First-principles data

A (010)-oriented surface of Cu₅Al₃ in Cmmm was studied in r2SCAN, where its surface energy σ equals 1.44 J/m^2.